Calculated properties

r²SCAN predicts that the (131) surface of Ru3Al2Ge (Cmmm) has a surface energy σ of 2.2 J/m².